r2SCAN+rVV10 gives a free-standing (001) film of 5 cation layers cut from tetragonal (P42/nmc) Hf0.5Zr0.5O2 (indexed on a 3.6 × 3.6 × 5.2 Å cell, Hf and Zr in alternate planes, bare) (remark: the same calculation in HSE06 missed its lab check; the k-mesh can miss a band edge) an ionisation energy (from the bulk band edge, mean of both faces) of 8.18 eV.
r2SCAN+rVV10//rev-vdW-DF2 predicts that the reaction cyclo[CH(Si)CHCHCHCH]* → (Cp)* + Si* on Co/Si-terminated CoSi(100) (remark: not checked against measurements; the slab's lower magnetic state isn't used) has a reaction energy (each species adsorbed separately) of 0.06 eV.